Simulation summary

r2SCAN+rVV10 run on WHfS4 (P3m1), on the lattice of WHfSe4 finished: DOS near E_F (about ±0.2 eV) = 0.268 states/eV per atom
DFT-PBE run on In2Ga2Sb3P (R3m), -1% (0001) biaxial strain finished: lattice strain Δd/d_0 of the (0001) planes = 0.509 %
PET-OMat-S (machine-learned potential) run on ScBa2Ni3O7 (Pmmm), at 8 GPa finished: average volume per atom = 12.4 Å3/atom
DFT (r2SCAN) run on RbZn2BO3H2 (R32) finished: formation energy from the elements = -1.47 eV per atom
DFT-PBEsol run on Sn2P (I41/amd) finished: average volume per atom = 22.8 Å3/atom
DFT-PBEsol run on ordered PbSe0.5Te0.5 (P4/mmm) finished: formation energy from the elements = -0.42 eV per atom
MACE-MPA-0 (machine-learned potential) run on ordered W0.5Mo0.5N (C2/m), -0.5% [010] uniaxial strain finished: strain energy E_s = 0.441 meV/atom, uniaxial normal stress (compression negative) = -2.834 GPa
SevenNet-0 (machine-learned potential) run on InGaAl2N4 (P3m1) finished: average volume per atom = 12.2 Å3/atom
MACE-MPA-0 (machine-learned potential) run on magnesium cadmium zinc oxide (MgCdZn2O4) (P3m1), +0.75% (0001) biaxial strain finished: strain energy E_s = 0.769 meV/atom, direction-averaged in-plane stress σ_ip (positive for tension) = 1.205 GPa
DFT-PBEsol run on ordered Sc0.6In0.4N (R-3m), -1% [0001] uniaxial strain finished: average volume per atom = 11.7 Å3/atom
PET-OMat-S (machine-learned potential) run on InB2Sb2As (Imm2) finished: average volume per atom = 21.4 Å3/atom
MS2 run on WReSe2Te2 (P-6m2) finished: net magnetization = 0.00 Bohr magnetons per atom
HSE03 run on yttrium indium aluminum nitride (YInAl2N4) (Pmmm) finished: computed minimum vertical band gap = 2.159 eV
DFT-PBE run on Ga-Li compound Ga3Li (Pm-3m), -2.4% (111) biaxial strain finished: DOS near E_F (about ±0.2 eV) = 0.360 states/eV per atom, strain energy E_s = 4.610 meV/atom, direction-averaged in-plane stress σ_ip (positive for tension) = -2.251 GPa
DFT (LDA) run on InAl2NSb2 (I-4m2) finished: lowest optical phonon frequency at Γ (imaginary shown as negative) = 29.39 cm^-1
PBE+D3(BJ) run on SnSSe (P3m1), +2.4% [1-100] uniaxial strain (remark: doubtful) finished: orientationally averaged effective hole mass (harmonic average) = 0.741 m₀